Computed values

The reaction Si-OH + H2S → Si-SH + H2O of one molecule with one Si-OH bond in SiO<sub>2</sub> (amorphous, Si:OH = 6:1, model formula Si<sub>36</sub>O<sub>75</sub>H<sub>6</sub>) (at one 1.61 Å bond picked for a low transition state, with the attacked Si bonded to 4 O, and the leaving O to 1 H and 1 Si at an angle of 119° to the bond) was studied in transition-state theory on r²SCAN+rVV10 (remark: not checked against measurements; the glass is a bond-switching model; the highest of 2 saddles; no tunnelling or back reaction), where its pre-exponential factor including the ZPE term at 900 °C (log10 of the value in s⁻¹) equals 10.5. Within transition-state theory on r²SCAN+rVV10, the reaction Si-H + NH3 → Si-NH2 + H2 of one molecule with one Si-H bond in amorphous hydrogenated silicon-rich nitride (SiN:H) with 13 atomic percent hydrogen (simulation cell Si<sub>52</sub>N<sub>56</sub>H<sub>16</sub>) (at one 1.48 Å bond picked for a low transition state, with the attacked Si bonded to 1 H and 3 N, and the leaving H to 1 Si) (remark: not checked against measurements; the glass is a bond-switching model; other bonds change too; includes the molecule's move from another atom, where it may react more easily; rough, as the saddle's unstable mode wasn't resolved; a higher saddle may lie on the way; no tunnelling or back reaction) is found to have a pre-exponential factor including the ZPE term at 25 °C (log10 of the value in s⁻¹) of 14.6, a log10 of the reaction rate constant k in s⁻¹ at 400 °C, starting from the molecular precursor state beside the bond of 3.1, a pre-exponential factor including the ZPE term at 400 °C (log10 of the value in s⁻¹) of 13.3, a log10 of the reaction rate constant k in s⁻¹ at 900 °C, starting from the molecular precursor state beside the bond of 7.1 and a pre-exponential factor including the ZPE term at 900 °C (log10 of the value in s⁻¹) of 12.9. The reaction Si-O + H2 → Si-H + H-O of one molecule with one Si-O bond in glassy La<sub>2</sub>Si<sub>2</sub>O<sub>7</sub> (at one 1.63 Å bond picked for a low transition state, with the attacked Si bonded to 4 O, and the leaving O to 1 Si and 2 La at angles of 99° and 124° to the bond) was studied in transition-state theory on r²SCAN+rVV10 (remark: not checked against measurements; a learned potential made the glass; other bonds change too; the highest of 2 saddles; includes the molecule's move from another atom, where it may react more easily; rough, as the saddle's unstable mode wasn't resolved; a higher saddle may lie on the way; no tunnelling or back reaction), where its pre-exponential factor including the ZPE term at 25 °C (log10 of the value in s⁻¹) equals 12.2, its pre-exponential factor including the ZPE term at 400 °C (log10 of the value in s⁻¹) equals 12.2 and its pre-exponential factor including the ZPE term at 900 °C (log10 of the value in s⁻¹) equals 12.2. The reaction Si-O + NH3 → Si-NH2 + H-O of one molecule with one Si-O bond in a-SiO<sub>2</sub> with a low mass density (at one 1.63 Å bond picked for a low transition state, with the attacked Si bonded to 4 O, and the leaving O to 2 Si at an angle of 125° to the bond) was studied in transition-state theory on r²SCAN+rVV10 (remark: not checked against measurements; the glass is a bond-switching model; no tunnelling or back reaction), where its pre-exponential factor including the ZPE term at 900 °C (log10 of the value in s⁻¹) equals 13.4. Within transition-state theory on r²SCAN+rVV10, the reaction Si-O + CH3OH → Si-OCH3 + H-O of one molecule with one Si-O bond in Si<sub>32</sub>C<sub>16</sub>O<sub>48</sub>H<sub>32</sub> model of organosilicate glass (SiCOH) in which one bridge in four is CH<sub>2</sub> (at one 1.62 Å bond picked as typical, with the attacked Si bonded to 3 O and 1 C, and the leaving O to 2 Si at an angle of 133° to the bond) (remark: not checked against measurements; the glass is a bond-switching model; the highest of 2 saddles; no tunnelling or back reaction) is found to have a pre-exponential factor including the ZPE term at 25 °C (log10 of the value in s⁻¹) of 11.9, a log10 of the reaction rate constant k in s⁻¹ at 400 °C, starting from the molecular precursor state beside the bond of -7.9, a log₁₀ of the pseudo-first-order rate constant per bond in s⁻¹, in equilibrium with gas at 1 bar and 400 °C of -10.7, a pre-exponential factor including the ZPE term at 400 °C (log10 of the value in s⁻¹) of 11.4, a log10 of the reaction rate constant k in s⁻¹ at 900 °C, starting from the molecular precursor state beside the bond of 0.2 and a log₁₀ of the pseudo-first-order rate constant per bond in s⁻¹, in equilibrium with gas at 1 bar and 900 °C of -4.5. The reaction Si-O + HCl → Si-Cl + H-O of one molecule with one Si-O bond in borophosphosilicate glass with three B and two P to 14 Si (modelled as Si28B6P4O75) (at one 1.6 Å bond picked as typical, with the attacked Si bonded to 4 O, and the leaving O to 2 Si at an angle of 138° to the bond) was studied in transition-state theory on r²SCAN+rVV10 (remark: not checked against measurements; the glass is a bond-switching model; rough, as the saddle's unstable mode wasn't resolved; the attacked bond doesn't fully break; no tunnelling or back reaction), where its pre-exponential factor including the ZPE term at 25 °C (log10 of the value in s⁻¹) equals 12.1, its log10 of the reaction rate constant k in s⁻¹ at 400 °C, starting from the molecular precursor state beside the bond equals -3.0, its log₁₀ of the pseudo-first-order rate constant per bond in s⁻¹, in equilibrium with gas at 1 bar and 400 °C equals -7.0, its pre-exponential factor including the ZPE term at 400 °C (log10 of the value in s⁻¹) equals 12.0, its log10 of the reaction rate constant k in s⁻¹ at 900 °C, starting from the molecular precursor state beside the bond equals 3.3 and its log₁₀ of the pseudo-first-order rate constant per bond in s⁻¹, in equilibrium with gas at 1 bar and 900 °C equals -1.8. Within transition-state theory on r²SCAN+rVV10, the reaction Ca-O + H2 → Ca-H + H-O of one molecule with one Ca-O bond in glassy CaMgSi<sub>2</sub>O<sub>6</sub> (at one 2.33 Å bond picked as typical, with the attacked Ca bonded to 8 O, and the leaving O to 1 Si, 1 Mg and 2 Ca at angles of 84°, 91° and 140° to the bond) (remark: not checked against measurements; a learned potential made the glass; other bonds change too; includes the molecule's move from another atom, where it may react more easily; rough, as the saddle's unstable mode wasn't resolved; no tunnelling or back reaction) is found to have a pre-exponential factor including the ZPE term at 25 °C (log10 of the value in s⁻¹) of 13.2, a pre-exponential factor including the ZPE term at 400 °C (log10 of the value in s⁻¹) of 12.9 and a pre-exponential factor including the ZPE term at 900 °C (log10 of the value in s⁻¹) of 12.6. The reaction Se-Se + H2O → Se-OH + H-Se of one molecule with one Se-Se bond in glassy As<sub>2</sub>Se<sub>3</sub> (at one 2.46 Å bond picked for a low transition state, with the attacked Se bonded to 1 As and 1 Se, and the leaving Se to 1 As and 1 Se at an angle of 80° to the bond) was studied in transition-state theory on r²SCAN+rVV10 (remark: not checked against measurements; a learned potential made the glass; no tunnelling or back reaction), where its pre-exponential factor including the ZPE term at 25 °C (log10 of the value in s⁻¹) equals 13.7, its log10 of the reaction rate constant k in s⁻¹ at 400 °C, starting from the molecular precursor state beside the bond equals 2.2, its log₁₀ of the pseudo-first-order rate constant per bond in s⁻¹, in equilibrium with gas at 1 bar and 400 °C equals -3.3, its pre-exponential factor including the ZPE term at 400 °C (log10 of the value in s⁻¹) equals 12.5, its log10 of the reaction rate constant k in s⁻¹ at 900 °C, starting from the molecular precursor state beside the bond equals 6.2 and its log₁₀ of the pseudo-first-order rate constant per bond in s⁻¹, in equilibrium with gas at 1 bar and 900 °C equals 0.4.